| formula | symmetry | functional | result |
|---|---|---|---|
| KPrGeS4 | P21 | r²SCAN+rVV10 | atomic volume 25.9 Å3/atom |
| In2Ir2O7 | Fd-3m | r2SCAN meta-GGA | bare conduction-electron plasma energy E_p 1.36 eV; energy of the lowest plasmon mode 1.27 eV; width Δ(ħω) of the transparency band above the plasmon 0.00 eV; fraction of incident sunlight absorbed by an opaque specimen 75 %; visible light transmittance of a 10 nm film 86 %; ⟨ε_2^inter⟩ (800–2500 nm) 6.6 |
| Pt12AgGa3 | P4/mmm | r2SCAN meta-GGA | electron occupation of the 4p subshell per gallium atom 2.1; occupied Ga 4p band centre relative to E_F -5.03 eV |
| MoGa3 | C2/m | r2SCAN meta-GGA | interband imaginary permittivity ε″ at 0.5 eV 10; interband imaginary permittivity ε″ at 0.75 eV 10; interband imaginary permittivity ε″ at 1 eV 13; interband imaginary permittivity ε″ at 1.25 eV 16; interband imaginary permittivity ε″ at 1.5 eV 17; interband imaginary permittivity ε″ at 2 eV 21 |
| Ag2HgSiTe2Se2 | Fmm2 | GW (G0W0@HSE06) | calculated minimum direct energy gap 1.03 eV; quasiparticle residue at the top of the valence band 0.77; Z(CBM) 0.79; calculated band gap including spin-orbit coupling 0.94 eV; calculated direct gap E_g,dir with spin-orbit coupling included 0.98 eV |
| Ba2Rh2Sn2N | C2/m | r2SCAN meta-GGA | elastic tensor component C11 56.0 GPa; elastic tensor component C12 35.3 GPa; elastic tensor component C13 38.0 GPa; elastic tensor component C22 97.7 GPa; elastic tensor component C23 52.4 GPa; elastic tensor component C33 89.0 GPa |
| FeRh5Pd2 | I4/mmm | r2SCAN meta-GGA | Bader partial charge averaged over Fe sites 0.81 e; Bader partial charge averaged over Rh sites -0.13 e; Bader partial charge averaged over Pd sites -0.08 e |
| GaI (gallium(I) iodide) | I4/mmm | r²SCAN+rVV10 | Bader partial charge averaged over Ga sites 0.53 e; Bader partial charge averaged over I sites -0.53 e |
| Ba2CuAuN | P4/mmm | r²SCAN+rVV10 | intensity reflection coefficient at 450 nm 18 %; intensity reflection coefficient at 550 nm 26 %; intensity reflection coefficient at 633 nm 36 %; intensity reflection coefficient at 650 nm 37 % |
| Ca2FePt3Ge4 | P-4m2 | r2SCAN meta-GGA | maximum ρλ over the transport axes 57.2 ×10⁻¹⁶ Ω m² |
| Hf2InN | R3m | r2SCAN meta-GGA | electronic density of states N(E_F) with SO coupling 0.34 per eV per atom |
| SrCrO4 (strontium chromate(VI)) | I41/amd | r2SCAN meta-GGA | m_e* (∥ ab) 1.6 m_0; electron m* (∥ c) 1.6 m_0 |
| Ni5Al | C2/m | r2SCAN meta-GGA | heat of formation -0.25 eV atom⁻¹ |
| Nb3Ni2Pt3 | Immm | r2SCAN meta-GGA | atomic volume 14.8 Å3/atom |
| Ag4Sb | I4/m | r2SCAN meta-GGA | nearest-neighbour Ag–Ag distance 2.90 Å; Ag–Sb nearest-neighbor distance 2.96 Å |
| MgCd2PuO6 | R3 | r2SCAN meta-GGA | n-type DOS effective mass 25 m_0; effective density of states at the conduction band edge at 300 K 3.1e+21 cm^-3; ΔE to next CB (same spin) 0.00 eV; exchange splitting between the conduction band minima of the two spin channels 0.66 eV; hole mass 6.8 m_0; valence-band density-of-states effective mass 11 m_0 |
| C14 Laves phase ScRe2 | - | r2SCAN meta-GGA | G-modulus 78.4 GPa; Young's modulus of elasticity 212 GPa; transverse contraction ratio 0.35; ρ 13.5 g/cm3; K 239 GPa; universal anisotropy index A^U 0.22 |
| MgPtZn | Cmcm | r2SCAN meta-GGA | bare conduction-electron plasma energy E_p 6.93 eV; smallest principal Drude plasma energy ħω_p 5.46 eV; energy of the lowest plasmon mode 12.06 eV; plasmonic figure of merit −ε′/ε″ at 633 nm 1.3; fraction of incident sunlight absorbed by an opaque specimen 27 %; visible light transmittance of a 10 nm film 39 % |
| MnCr2TaO8 | Cmmm | r²SCAN+U | Cr–O nearest-neighbor distance 1.91 Å; Mn–O nearest-neighbor distance 1.91 Å; Ta–O nearest-neighbor distance 1.97 Å |
| MgZr2C | R-3m | r2SCAN meta-GGA | Bader partial charge averaged over Mg sites 0.66 e; Bader partial charge averaged over Zr sites 0.83 e; Bader partial charge averaged over C sites -2.33 e |
| V5W3O20 | P1 | r²SCAN+U shifted to the HSE06 gap | index of refraction at 589 nm for light polarized 55° from the c-axis 2.26; refractive index n at 28° from [100] (λ = 589 nm) 2.37; index of refraction at 589 nm for light polarized 35° from the c-axis 2.61 |
| CoRh4Ir5 | P4/mmm | r2SCAN meta-GGA | Bader partial charge averaged over Co sites 0.47 e; Bader partial charge averaged over Rh sites 0.11 e; Bader partial charge averaged over Ir sites -0.18 e |
| Li2CeAlH8 | P-1 | r²SCAN shifted to the HSE06 gap | calculated absorption onset energy minus bandgap 0.32 eV; direct absorption edge (α = 10 μm⁻¹) 4.85 eV; α at 589 nm (direct transitions only) 0.00 per μm; theoretical maximum power conversion efficiency of a 0.5 μm thick solar cell from direct absorption 5.2 % |
| Ni2Cu3Al3 | P-62m | r2SCAN meta-GGA | DOS at the Fermi level 0.29 per eV per atom |